Compound & Space group & System & Method & Remark & Result \\
\hline
Nb3MnSe6 & P6322 & Se-site S, substituted fraction x = 1/24 & DFT-HSE06 & - & substitution energy -0.40 eV \\
Cd2Hg3ZnSe6 & P3m1 & - & PBE0 & - & calculated widest gap near the Fermi level 1.174 eV; calculated gap between filled and empty levels 1.174 eV \\
Cd6Te3S2Se & Cm & - & DFT-PBEsol & - & volume 29.8 Å³/atom \\
UNi2P2 & I4/mmm & neutral Ni vacancy, 25-atom cell, from the pure elements & DFT (LDA) & - & defect formation energy 0.89 eV \\
Ta2NbMoSe8 & P-6m2 & Nb-site Sb, substituted fraction x = 1/4 & DFT-r2SCAN & doubtful: it includes the strain energy of another functional's geometry & substitution energy 3.98 eV \\
CaLa2Ag6 & P6/mmm & neutral Ag interstitial, 27-atom cell & DFT-r2SCAN & - & largest shift of a host atom 1.350 Å \\
NbS3-I & P-1 & Nb-site Ta (site 1 of 2), substituted fraction x = 1/8 & rVV10 & - & density of states within about 0.4 eV of the Fermi level 0.190 states/eV per atom \\
RuAsSe & P21 & - & DFT-HSE06 & doubtful: it includes the strain energy of another functional's geometry & energy of formation -0.63 eV/atom \\
Al6Ge5 & R-3c & Ge-site Br (4-fold site), substituted fraction x = 1/20 & SCAN & doubtful: it includes the strain energy of another functional's geometry & substitution energy 1.22 eV \\
HfSTe & P-3m1 & Te-site I, substituted fraction x = 1/8 & rVV10 & - & density of states within about 0.4 eV of the Fermi level 0.347 states/eV per atom \\
Nb2WVS8 & Pmm2 & neutral Nb vacancy (site 2 of 2), cell size N_atoms = 24 & r2SCAN+D3(BJ) & - & largest spin moment on one atom 0.618 μB \\
PuSb & Fm-3m & (001) surface plane, slab thickness = 15.4 Å & WC & - & density of states within about 0.2 eV of the Fermi level 4.820 states/eV per atom; spin polarisation near the Fermi level 97.19 %; largest spin moment on one atom 4.953 μB \\
Y3Fe2B2N3 & I4/mmm & (100) surface, 3.4 Å film & DFT-PBEsol & - & net moment 0.40 μB/atom \\
RbCaSb & P4/nmm & - & OFR2 & - & calculated band gap 1.74 eV \\
FePd3Cu & Cmcm & (010) surface plane, slab thickness = 8.9 Å & DFT-r2SCAN & - & surface energy 1.51 J/m2 \\
perovskite ZnGeO3 & Pnma & Zn-site Fe, substituted fraction x = 1/8 & DFT-PBEsol & - & net spin moment of the cell 4.074 μB; largest spin moment on one atom 3.466 μB \\
In2Ge2O7 & Fd-3m & Y substituting for In, 1 in 8 & DFT-PBEsol & - & substitution energy -5.48 eV \\
BaIn2Ga2 & I4/mmm & (100) surface plane, slab thickness = 9.5 Å & DFT-r2SCAN & - & work function 3.72 eV \\
La3Ru2Sn7 & P2/m & Sn-site Sb (site 3 of 4), substituted fraction x = 1/14 & HISS & - & density of states within about 0.4 eV of the Fermi level 0.455 states/eV per atom \\
In4Ga4As3Sb5 & Cm & - & PET-OMat-S (machine-learned potential) & - & energy of formation -0.16 eV/atom \\
HfCoGe & Pnma & (001) surface, 7.1 Å film & HISS & doubtful: it includes the strain energy of another functional's geometry & surface energy 2.56 J/m2 \\
Au6Ag2Ge & Cmmm & - & r2SCAN+SOC & - & energy of formation 0.04 eV/atom \\
WAl5 & P-1 & neutral W vacancy, in the tungsten-rich limit, using a cell of 36 atoms & DFT-r2SCAN & - & defect formation energy 2.68 eV \\
Ca6HfSe6S2 & I4/mmm & - & DFT-HSE06 & - & volume 26.6 Å³/atom \\
SnAt2 & - & sheet & SOGGA & - & electron affinity 3.98 eV \\
CuAg3In4Te8 & Cm & - & SevenNet-0 (machine-learned potential) & - & transverse speed of sound in a polycrystal 1.139 km/s; elastic Debye temperature 118.1 K \\
Sc6FeSe2 & P-62m & (10-10) surface plane, slab thickness = 6.3 Å & PBEsol+DMFT & - & largest lasting moment of a d shell in the paramagnet 0.164 μB; largest instantaneous moment of a d shell 1.764 μB; mass enhancement of the quasiparticles 1.033 \\
Ag3CuAl2 & P3m1 & Si substituting for Al (site 2 of 2), 1 in 8 & PET-OMat-S (machine-learned potential) & - & substitution energy 0.63 eV \\
Ti2WMoS8 & Pmm2 & neutral S vacancy (next to 2 Mo and 1 Ti), 24-atom host supercell, chemical potentials taken from the elemental phases & HSE06+D3(BJ) & doubtful: it includes the strain energy of another functional's geometry & defect formation energy 2.72 eV \\
Mn2CoSn & F-43m & - & DFT-r2SCAN & - & density of states within about 0.4 eV of the Fermi level 0.786 states/eV per atom; spin polarisation near the Fermi level -58.05 %; largest spin moment on one atom 3.423 μB \\
Li7TaO6 & R3 & Ge substituting for Li (site 1 of 3), 1 in 14 & TPSS & - & net spin moment of the cell 1 μB; largest spin moment on one atom 0.625 μB \\
Ba3SnN & P63/mmc & (11-20) surface plane, slab thickness = 7.6 Å & DFT-HSE06 & doubtful: it includes the strain energy of another functional's geometry & surface energy 0.44 J/m2 \\